Task: estimate the harmonic transition-state theory on r2SCAN+rVV10//rev-vdW-DF2 result for the reaction Rh(MeCp)* + O* → Rh* + cyclo[C(CH3)(O)CHCHCHCH]* on Rh(111) (remark: the same calculation in rev-vdW-DF2 missed its lab check on barriers; the saddle is only one stage's, and another may be higher; a much lower path may exist; DFT didn't follow the whole path; the slab's lower magnetic state isn't used).
Answer: log10 of the forward rate coefficient in s⁻¹ per surface site at 200 °C, for unit coverages of the reactants -9.8, log10 of the forward rate coefficient in s⁻¹ per surface site at 300 °C, for unit coverages of the reactants -5.9, log10 of the forward rate coefficient in s⁻¹ per surface site at 400 °C, for unit coverages of the reactants -3.2 and log10(k_rev/s⁻¹) at 300 °C, per site at unit coverages 5.4

Q: What does harmonic transition-state theory on r2SCAN+rVV10//rev-vdW-DF2 give for the reaction Zn(Me-amd)* → Zn* + Me-amd* on Ru(0001) (Me-amd: N,N'-dimethylacetamidinate) (remark: the same calculation in rev-vdW-DF2 missed its lab check on barriers)?
A: The log10(kf/s⁻¹) at 200 °C is 11.8, the log10(kf/s⁻¹) at 300 °C is 11.9, the log10(kf/s⁻¹) at 400 °C is 12.0 and the log10(k_rev/s⁻¹) at 300 °C, per site at unit coverages is 8.1.

Task: estimate the harmonic transition-state theory on optB88-vdW//rev-vdW-DF2 result for the reaction CH3C(CH2)N* + O* → CH3C(CH)N* + OH* on Mo(110) (remark: the same calculation in rev-vdW-DF2 missed its lab check on barriers).
Answer: log10 of the forward rate coefficient in s⁻¹ per surface site at 200 °C, for unit coverages of the reactants 0.0, log10 of the forward rate coefficient in s⁻¹ per surface site at 300 °C, for unit coverages of the reactants 2.3, log10 of the forward rate coefficient in s⁻¹ per surface site at 400 °C, for unit coverages of the reactants 3.9 and log10(k_rev/s⁻¹) at 300 °C, per site at unit coverages 8.1

Q: What does harmonic transition-state theory on r2SCAN+rVV10//rev-vdW-DF2 give for breakdown of CHCHCCCHCHC already adsorbed on iridium (211) into CCHCHC* and CHCHC* (remark: the same calculation in rev-vdW-DF2 missed its lab check on barriers)?
A: The log10(kf/s⁻¹) at 200 °C is 0.3, the log10(kf/s⁻¹) at 300 °C is 2.6, the log10(kf/s⁻¹) at 400 °C is 4.2 and the log10(k_rev/s⁻¹) at 300 °C, per site at unit coverages is -5.3.